Calculated properties

a 6-atom Cu cluster on TiN(111), with a full layer of F in the places of the next N, lowest form found, unreacted with the surface
functional: RPBE
remark: the same calculation in r2SCAN+rVV10 missed its lab check; the program warned about an electronic state; an idealized termination
E_detach (one atom to an isolated adatom): 2.57 eV

6-atom cluster of copper on an α-cristobalite SiO2(101) slab terminated with 4.9 single silanols nm⁻², lowest-energy isomer identified, without surface reaction
functional: r²SCAN+rVV10
remark: this method missed its lab check; may include a change of the surface itself
E_detach (one atom to an isolated adatom): 2.75 eV

cluster of 4 Pt atoms on Si(111) with each top Si atom bonded to one CH3, lowest-energy isomer identified, without surface reaction
functional: rev-vdW-DF2
remark: the same calculation in r2SCAN+rVV10 missed its lab check; may include a change of the surface itself; includes a reaction with the surface; rests on an intact structure that is metastable against reacting with the surface
E_detach (one atom to an isolated adatom): -1.02 eV

Mn_5 on single-layer MoS2, lowest-energy isomer identified, without surface reaction
functional: r²SCAN+rVV10
remark: this method missed its lab check; rests on an intact structure that is metastable against reacting with the surface
E_detach (one atom to an isolated adatom): 1.15 eV
energy cost of dividing into two surface-bound clusters with 3 and 2 atoms: 1.55 eV